{"formula": "monoclinic AuPd5", "sg": "C2/m", "case": "(100) facet, film thickness 11.3 Å", "xc": "r2SCAN+SOC", "near-Fermi-level density of states (DOS, window half-width ≈ 0.2 eV) [states/eV per atom]": 1.775}
{"formula": "rhombohedral Al", "sg": "R-3m", "xc": "DFT (LDA)", "near-Fermi-level density of states (DOS, window half-width ≈ 0.2 eV) [states/eV per atom]": 0.410, "Fermi-surface average of v_F [10⁵ m/s]": 12.51}
{"formula": "TiScGe4", "case": "thin film exposing the (010) face, thickness t ≈ 9 Å (ordered-cell indices)", "xc": "DFT (PBEsol)", "near-Fermi-level density of states (DOS, window half-width ≈ 0.2 eV) [states/eV per atom]": 0.662}
{"formula": "InSnSb", "sg": "R3m", "case": "(11-20) surface, 4.2 Å film", "xc": "mBEEF", "remark": "doubtful", "near-Fermi-level density of states (DOS, window half-width ≈ 0.2 eV) [states/eV per atom]": 0.422}
{"formula": "hexagonal Zn3Zr", "sg": "P63/mmc", "xc": "hybrid DFT (HSE06)", "near-Fermi-level density of states (DOS, window half-width ≈ 0.2 eV) [states/eV per atom]": 0.341}
{"formula": "orthorhombic Ga2Zn6Mg", "sg": "Immm", "xc": "BLYP", "near-Fermi-level density of states (DOS, window half-width ≈ 0.2 eV) [states/eV per atom]": 0.307}
{"formula": "orthorhombic Ga5CoIr6", "sg": "Immm", "case": "(001) facet, film thickness 12.7 Å", "xc": "DFT (PBEsol)", "near-Fermi-level density of states (DOS, window half-width ≈ 0.2 eV) [states/eV per atom]": 0.790, "spin polarization near the Fermi level [%]": -29.10, "maximum local spin moment [μB]": 1.439}
{"formula": "hexagonal Cu2Au3Zr3", "sg": "P-62m", "case": "(10-10) facet, film thickness 11.9 Å", "xc": "DFT (r2SCAN)", "near-Fermi-level density of states (DOS, window half-width ≈ 0.2 eV) [states/eV per atom]": 0.886}
{"formula": "Rh3Ga2Al2", "sg": "R-3m", "case": "(0001) surface, 13.5 Å film", "xc": "DFT (r2SCAN)", "near-Fermi-level density of states (DOS, window half-width ≈ 0.2 eV) [states/eV per atom]": 0.474}
{"formula": "monoclinic MoV5", "sg": "C2/m", "xc": "optB88-vdW", "near-Fermi-level density of states (DOS, window half-width ≈ 0.2 eV) [states/eV per atom]": 1.470}
{"formula": "Sn3GaSc2", "case": "thin film exposing the (001) face, thickness t ≈ 8 Å (ordered-cell indices)", "xc": "DFT (LDA)", "remark": "doubtful", "near-Fermi-level density of states (DOS, window half-width ≈ 0.2 eV) [states/eV per atom]": 0.782}
{"formula": "PdCo", "case": "thin film exposing the (10-10) face, ~9 Å thick ({211} of the parent cubic lattice), outermost Pd replaced by Pt", "xc": "DFT (r2SCAN)", "near-Fermi-level density of states (DOS, window half-width ≈ 0.2 eV) [states/eV per atom]": 1.035, "spin polarization near the Fermi level [%]": -61.02, "maximum local spin moment [μB]": 2.088}
{"formula": "monoclinic NiIrY2", "sg": "P21/m", "case": "(100) facet, film thickness 15.6 Å", "xc": "hybrid DFT (HSE06)", "near-Fermi-level density of states (DOS, window half-width ≈ 0.2 eV) [states/eV per atom]": 0.431}
{"formula": "tetragonal Al4PdSi", "sg": "I41/amd", "case": "(110) facet, film thickness 8.4 Å", "xc": "TM", "near-Fermi-level density of states (DOS, window half-width ≈ 0.2 eV) [states/eV per atom]": 0.360}
{"formula": "tetragonal Zn5PdPt4", "sg": "P4/mmm", "case": "(110) facet, film thickness 4.0 Å", "xc": "DFT (LDA)", "near-Fermi-level density of states (DOS, window half-width ≈ 0.2 eV) [states/eV per atom]": 0.347}
{"formula": "Sr2Ag", "sg": "C2/m", "xc": "TM", "near-Fermi-level density of states (DOS, window half-width ≈ 0.2 eV) [states/eV per atom]": 0.791}
{"formula": "In2Al", "sg": "C2/c", "case": "(001) surface, 13.3 Å film", "xc": "r2SCAN+D3(BJ)-ATM+SOC", "near-Fermi-level density of states (DOS, window half-width ≈ 0.2 eV) [states/eV per atom]": 0.421}
{"formula": "HfTi2Ge2", "sg": "P4/mbm", "case": "(101) surface, 12.2 Å film", "xc": "r2SCAN+SOC", "near-Fermi-level density of states (DOS, window half-width ≈ 0.2 eV) [states/eV per atom]": 0.783}
{"formula": "Sc5ZrRh4", "sg": "P4/mmm", "case": "(110) surface, 9.0 Å film", "xc": "v2-sregTM", "remark": "doubtful", "near-Fermi-level density of states (DOS, window half-width ≈ 0.2 eV) [states/eV per atom]": 0.778}
{"formula": "ZnCu2Au", "case": "thin film exposing the (110) face, t_film ≈ 9 Å, surface ∥ parent {101}_tet", "xc": "r2SCAN-L", "remark": "doubtful", "near-Fermi-level density of states (DOS, window half-width ≈ 0.2 eV) [states/eV per atom]": 0.309}
{"formula": "orthorhombic CuY2O4", "sg": "Cmce", "case": "(110) facet, film thickness 12.3 Å", "xc": "DFT (PBEsol)", "near-Fermi-level density of states (DOS, window half-width ≈ 0.2 eV) [states/eV per atom]": 0.191}
{"formula": "monoclinic MoTiSi4", "sg": "C2/m", "case": "(001) facet, film thickness 14.1 Å", "xc": "hybrid DFT (HSE06)", "near-Fermi-level density of states (DOS, window half-width ≈ 0.2 eV) [states/eV per atom]": 0.388}
{"formula": "orthorhombic Hf2ScCaN4", "sg": "Imma", "case": "(110) facet, film thickness 4.6 Å", "xc": "DFT (PBEsol)", "near-Fermi-level density of states (DOS, window half-width ≈ 0.2 eV) [states/eV per atom]": 0.410}
{"formula": "rhombohedral BiY2Te", "sg": "R-3m", "case": "(11-20) facet, film thickness 10.9 Å", "xc": "DFT (LDA)", "near-Fermi-level density of states (DOS, window half-width ≈ 0.2 eV) [states/eV per atom]": 0.561}
{"formula": "Au4Ag3Sn2", "sg": "C2/m", "case": "(100) surface, 13.1 Å film", "xc": "DFT (LDA)", "near-Fermi-level density of states (DOS, window half-width ≈ 0.2 eV) [states/eV per atom]": 0.309}
{"formula": "tetragonal Ga2NiRuCa", "sg": "I-4m2", "case": "(100) facet, film thickness 6.2 Å", "xc": "DFT (PBEsol)", "near-Fermi-level density of states (DOS, window half-width ≈ 0.2 eV) [states/eV per atom]": 0.606}
{"formula": "rhombohedral Al2Ag5", "sg": "R-3m", "case": "(10-11) facet, film thickness 10.0 Å", "xc": "DFT (PBEsol)", "remark": "doubtful: the cells may differ in a second way, such as a distortion that only some of them made, so their differences needn't come from the stated change", "near-Fermi-level density of states (DOS, window half-width ≈ 0.2 eV) [states/eV per atom]": 0.327}
{"formula": "tetragonal Ru3MoV2", "sg": "P4/mmm", "case": "(101) facet, film thickness 11.1 Å", "xc": "DFT (LDA)", "near-Fermi-level density of states (DOS, window half-width ≈ 0.2 eV) [states/eV per atom]": 0.815, "spin polarization near the Fermi level [%]": 12.99, "maximum local spin moment [μB]": 1.516}
{"formula": "orthorhombic GaRh2La2", "sg": "Cmce", "xc": "vdW-DF2", "near-Fermi-level density of states (DOS, window half-width ≈ 0.2 eV) [states/eV per atom]": 0.844}
{"formula": "Ca3CuIn3Si2", "sg": "P-62m", "xc": "HSE03", "near-Fermi-level density of states (DOS, window half-width ≈ 0.2 eV) [states/eV per atom]": 0.214}
{"formula": "BaSc2S3", "sg": "P-3m1", "case": "(11-20) surface, 5.7 Å film", "xc": "hybrid DFT (HSE06)", "near-Fermi-level density of states (DOS, window half-width ≈ 0.2 eV) [states/eV per atom]": 0.353}
{"formula": "TaNi5", "sg": "Cmmm", "case": "(100) surface, 7.2 Å film", "xc": "DFT (PBEsol)", "near-Fermi-level density of states (DOS, window half-width ≈ 0.2 eV) [states/eV per atom]": 0.894}